First-principles data

4-monolayer WS<sub>2</sub> film in the AbA/BcB/CaC/AbA configuration, stacking written from the bottom layer up, anion sites capitalized, field-effect doping with two symmetric gates, 300 K electronic temperature, no relaxation upon doping, top vacuum referenced to bottom vacuum, both extrapolated to the midpoint between the two surface atomic planes; r2SCAN+rVV10 (remark: this method missed its lab check); potential step ΔV at 3×10¹³ cm⁻² hole doping: -48.9 mV; potential step ΔV at 1×10¹³ cm⁻² hole doping: -108.9 mV; potential step ΔV at 0.3×10¹³ cm⁻² hole doping: -144.3 mV; potential step at zero carrier density: -162.2 mV; potential step at an electron density of 0.3×10¹³ cm⁻²: -121.3 mV; potential step at an electron density of 1×10¹³ cm⁻²: -61.5 mV
antiparallel-stacked HfSe<sub>2</sub> bilayer in the AbC AcB configuration, stacking written from the bottom layer up, anion sites capitalized, field-effect doping with two symmetric gates, 300 K electronic temperature, no relaxation upon doping, top vacuum referenced to bottom vacuum, both extrapolated to the midpoint between the two surface atomic planes; rev-vdW-DF2 (remark: the same calculation in r2SCAN+rVV10 missed its lab check); potential step ΔV at 3×10¹³ cm⁻² hole doping: 40.8 mV; potential step ΔV at 1×10¹³ cm⁻² hole doping: 51.3 mV; potential step ΔV at 0.3×10¹³ cm⁻² hole doping: 67.1 mV; potential step at zero carrier density: 80.4 mV; potential step at an electron density of 0.3×10¹³ cm⁻²: 60.7 mV; potential step at an electron density of 1×10¹³ cm⁻²: 37.4 mV
a parallel bilayer of GaSe in AbbA BccB stacking, sites lettered from the bottom, anions in capitals, doped by two symmetric gates, carriers at 300 K, atoms held fixed, steps are vacuum above minus below, each extrapolated to the plane midway between the outermost atoms; rev-vdW-DF2 with spin-orbit coupling (remark: the same calculation in r2SCAN+rVV10 missed its lab check); potential step ΔV at 3×10¹³ cm⁻² hole doping: -17.1 mV; potential step ΔV at 1×10¹³ cm⁻² hole doping: -21.7 mV; potential step ΔV at 0.3×10¹³ cm⁻² hole doping: -23.9 mV; potential step at zero carrier density: -24.9 mV; potential step at an electron density of 0.3×10¹³ cm⁻²: -24.7 mV; potential step at an electron density of 1×10¹³ cm⁻²: -23.9 mV
3-layer stack of H-MoTe2 in AbA BcB AbA stacking, stacking written from the bottom layer up, anion sites capitalized, field-effect doping with two symmetric gates, 300 K electronic temperature, no relaxation upon doping, top vacuum referenced to bottom vacuum, both extrapolated to the midpoint between the two surface atomic planes; r2SCAN+rVV10 (remark: this method missed its lab check); potential step ΔV at 3×10¹³ cm⁻² hole doping: 0.0 mV; potential step ΔV at 1×10¹³ cm⁻² hole doping: 0.0 mV; potential step ΔV at 0.3×10¹³ cm⁻² hole doping: 0.0 mV; potential step at zero carrier density: 0.0 mV; potential step at an electron density of 0.3×10¹³ cm⁻²: 0.0 mV; potential step at an electron density of 1×10¹³ cm⁻²: 0.0 mV
MoSe<sub>2</sub> (3 layers, stacked AbA BcB CaC), stacking written from the bottom layer up, anion sites capitalized, field-effect doping with two symmetric gates, 300 K electronic temperature, no relaxation upon doping, top vacuum referenced to bottom vacuum, both extrapolated to the midpoint between the two surface atomic planes; rev-vdW-DF2 (remark: the same calculation in r2SCAN+rVV10 missed its lab check); potential step ΔV at 3×10¹³ cm⁻² hole doping: -55.2 mV; potential step ΔV at 1×10¹³ cm⁻² hole doping: -88.2 mV; potential step ΔV at 0.3×10¹³ cm⁻² hole doping: -102.4 mV; potential step at zero carrier density: -108.9 mV; potential step at an electron density of 0.3×10¹³ cm⁻²: -99.7 mV; potential step at an electron density of 1×10¹³ cm⁻²: -80.6 mV
an antiparallel bilayer of WS2 on MoS2 in AbA CbC stacking, sites lettered from the bottom, anions in capitals, strained to a common lattice, doped by two symmetric gates, carriers at 300 K, atoms held fixed, steps are vacuum above minus below, each extrapolated to the plane midway between the outermost atoms; DFT-LDA (remark: the same calculation in r2SCAN+rVV10 missed its lab check); potential step ΔV at 3×10¹³ cm⁻² hole doping: 66.1 mV; potential step ΔV at 1×10¹³ cm⁻² hole doping: 48.2 mV; potential step ΔV at 0.3×10¹³ cm⁻² hole doping: 40.9 mV; potential step at zero carrier density: 37.6 mV; potential step at an electron density of 0.3×10¹³ cm⁻²: 52.7 mV; potential step at an electron density of 1×10¹³ cm⁻²: 82.1 mV